Computed values

* Ag2 Pd6 S1 [Fm-3m, no. 225]: r²SCAN ΔHf -0.17 eV atom⁻¹
* B6 Ca1 Hf1 Mg6 O18 [R-3, no. 148]: r²SCAN ΔHf -2.88 eV atom⁻¹
* Ge2 Te3 [P-31c, no. 163]: r²SCAN ΔHf -0.05 eV atom⁻¹
* In1 Rh3 Se2 Sn1 [R-3m, no. 166]: r²SCAN+rVV10 ΔHf -0.53 eV atom⁻¹